First-principles data

According to r2SCAN on PBEsol geometries, randomly distributed As_Rh substitutional defects in Rh (space group Fm-3m) (concentration of 12.0 per 100 host sites) has an approximate Rh share of the projected DOS at the Fermi level of 98 % and an approximate As share of the projected DOS at the Fermi level of 2 %.
At the r2SCAN on PBEsol geometries level, randomly distributed Mo_Ir substitutional defects in Ir (space group Fm-3m) (concentration of 5.8 per 100 host sites) shows an approximate Ir share of the projected DOS at the Fermi level of 95 % and an approximate Mo share of the projected DOS at the Fermi level of 5 %.
At the r2SCAN on PBEsol geometries level, randomly distributed F_Si substitutional defects in ZrSi2 (space group Cmcm) (concentration 9% on the silicon sublattice, 5.9 per 100 sites overall) (remark: many defects may have changed form on relaxing) shows an approximate Zr share of the projected DOS at the Fermi level of 69 %, an approximate Si share of the projected DOS at the Fermi level of 28 % and an approximate F share of the projected DOS at the Fermi level of 3 %.
At the r2SCAN on PBEsol geometries level, randomly placed Ge atoms on Al sites in Al3Sc (space group Pm-3m) (2.9 per 100 lattice sites, or 4% of the Al sites) shows an approximate Sc share of the projected DOS at the Fermi level of 68 %, an approximate Al share of the projected DOS at the Fermi level of 29 % and an approximate Ge share of the projected DOS at the Fermi level of 3 %.